DFT results

HSE06 on r2SCAN geometries run on amorphous Ga-Zn-O with Ga:Zn = 2:1, H atom (neighbours Ga at 1.61 Å (which has 3 O), Ga at 1.75 Å (4 O); nearest O at 2.57 and 2.57 Å) at an O vacancy with one H 3.6 Å away (charge -1; as H on metal; the missing O was bonded to 2 Ga and 1 Zn; the metals nearest to the vacant site are Ga at 1.5 Å, Ga at 1.6 Å, Zn at 2.1 Å, Ga at 3.2 Å and Ga at 3.2 Å) (remark: such values missed their lab check, which had only other elements; a learned potential made the glass; metals trap two of the electrons; includes a lasting rearrangement of the glass) finished: quadrupole coupling C_Q of ²H = 0.091 MHz, field-gradient asymmetry η = 0.26